When Ti2VO5 [C2/c] is calculated with r2SCAN+U, the rigidity modulus is 85.6 GPa, the Young's modulus E is 223 GPa, the Poisson ratio (ν) is 0.30, the calculated density is 4.40 g/cc, the bulk modulus (K) is 188 GPa and the universal anisotropy index (5G_V/GR + KV/KR − 6) is 0.14.

We ran r2SCAN+rVV10 on tetragonal La4YBi5 [I4/m] and found that its mean net atomic charge of La from Bader analysis is 1.55 e, its mean net atomic charge of Y from Bader analysis is 1.72 e and its mean net atomic charge of Bi from Bader analysis is -1.58 e.

We ran DFT (r2SCAN) on tetragonal FeRh2Pt [I-4m2] and found that its interband contribution to ε2 at 3 eV is 19 and its interband contribution to ε2 at 5 eV is 5.4.

We ran DFT (r2SCAN) on Ba3AlSb2O9 [P-3m1] and found that its electronic density of states at the Fermi level N(EF) is 0.060 per eV per atom.

We ran DFT (r2SCAN) on tetragonal La4Sn2As [I-42d] and found that its La 5d PDOS at EF (states/eV/La atom) is 1.08, its La 4f PDOS at EF (states/eV/La atom) is 0.089, its Sn 5s PDOS at EF (states/eV/Sn atom) is 0.008, its Sn 5p PDOS at EF (states/eV/Sn atom) is 0.15, its As 4s PDOS at EF (states/eV/As atom) is 0.008 and its As 4p PDOS at EF (states/eV/As atom) is 0.082.

When monoclinic Sr4Pd2In3 [C2/m] is calculated with DFT (r2SCAN), the Sr 4d PDOS at EF (states/eV/Sr atom) is 0.41, the Pd 4d PDOS at EF (states/eV/Pd atom) is 0.15, the In 5s PDOS at EF (states/eV/In atom) is 0.037 and the In 5p PDOS at EF (states/eV/In atom) is 0.48.

When anhydrous carnotite (KUVO6) is calculated with DFT (r2SCAN), the energy separation between the two highest valence bands is 0.00 eV.

When tetragonal RhCuAg [P4/nmm] is calculated with DFT (r2SCAN), the reflectivity (450 nm) is 67 %, the reflectivity (550 nm) is 70 %, the reflectivity (633 nm) is 74 % and the reflectivity (650 nm) is 74 %.

When rhombohedral Rb3Au3As2 [R-3m] is calculated with r2SCAN+rVV10, the mean net atomic charge of Rb from Bader analysis is 0.77 e, the mean net atomic charge of Au from Bader analysis is -0.40 e and the mean net atomic charge of As from Bader analysis is -0.56 e.

When K4Er(P3O9)2Cl·3H2O [P63/m] is calculated with DFT (r2SCAN), the distance between the nearest hydrogen and oxygen atoms is 0.98 Å, the distance between the nearest phosphorus and oxygen atoms is 1.48 Å, the distance between the nearest erbium and oxygen atoms is 2.35 Å, the distance between the nearest potassium and oxygen atoms is 2.76 Å and the distance between the nearest potassium and chlorine atoms is 3.01 Å.

When LaPd3In2 [Pnma] is calculated with DFT (r2SCAN), the number of electrons in occupied 5s states per In atom is 1.1, the centroid of the occupied In 5s PDOS (EF = 0) is -6.01 eV, the number of electrons in occupied 5p states per In atom is 2.0 and the centroid of the occupied In 5p PDOS (EF = 0) is -2.89 eV.

We ran hybrid DFT (HSE06) on triclinic C4H12FeN10S4 [P-1] and found that its computed lowest direct bandgap is 3.90 eV and its computed band gap with SOC is 3.90 eV.